Formula; Case; Method; Remark; Zr 3d5/2 CLS relative to the substrate component [eV]
ZrO2(-111) (monoclinic, hydroxylated, bridging OH at 4.5 nm⁻²); "surface Zr atom (bonded to 6 O, and to F of the adsorbate; 1.6 Å below the adsorbate-free surface's top heavy atom) beside intact adsorbed octafluorocyclobutane, 0.75 nm⁻² coverage"; HSE06 ΔSCF on r2SCAN+rVV10 geometries; "its lab check passed, but had no case like this; less sure for a transition metal in a compound"; -0.23